{"formula": "HfZr2S6", "sg": "R-3", "xc": "r2SCAN+D3(BJ)", "volume [Å³ per atom]": 23}
{"formula": "Pd2AgGa2", "sg": "P-3m1", "xc": "DFT (PBEsol)", "density of states within about 0.2 eV of the Fermi level [states/eV per atom]": 0.352}
{"formula": "In2Ge2S7", "sg": "Fd-3m", "xc": "r2SCAN meta-GGA", "lowest optical phonon at the zone centre (negative if imaginary) [cm⁻¹]": -67.41}
{"formula": "In2Ga2AlAs5", "sg": "I-4m2", "xc": "HSE06 hybrid DFT", "volume [Å³ per atom]": 25}
{"formula": "Cu5Ag", "sg": "P4/mmm", "case": "under uniaxial strain of -0.75% in the [110] direction", "xc": "WC", "density of states within about 0.2 eV of the Fermi level [states/eV per atom]": 0.293}
{"formula": "AuRhNb6", "sg": "Pm-3", "xc": "r2SCAN meta-GGA", "volume [Å³ per atom]": 17}
{"formula": "MgZn4SeTe4", "sg": "Imm2", "case": "-1.2% uniaxial strain along [001]", "xc": "r2SCAN meta-GGA", "energy relative to the unstrained cell [meV/atom]": 0.504, "uniaxial stress, positive in tension [GPa]": -0.470}
{"formula": "ordered MoGe0.5Si1.5", "sg": "C2", "xc": "DFT-LDA", "remark": "doubtful: it includes the strain energy of another functional's geometry", "formation energy [eV per atom]": -0.4}